Simulation summary

Calculations on Mg23ZnSb4As4N8 (space group P4/mmm) with derived from a search for surface states (r²SCAN) (remark: may differ on a face or cut of like energy; a learned potential puts a cut that couldn't be used 0.21 J/m² lower) yield a surface-to-bulk band gap ratio (semilocal DFT) of 52 %.
With derived from a search for surface states (r²SCAN), we obtain for SrGe4O9 (space group P321) (remark: a learned potential puts a cut that couldn't be used 0.25 J/m² lower) a surface-to-bulk band gap ratio (semilocal DFT) of 71 %.